Simulation summary

DFT-r2SCAN gives AgFeCo₄O₈ (R3m) a net magnetic moment of 0.07 μB per atom.
HSE06@PBE gives InGa3Se4 (Cm) (+1.6% biaxial strain in the (100) plane) a theoretical band gap of 1.02 eV.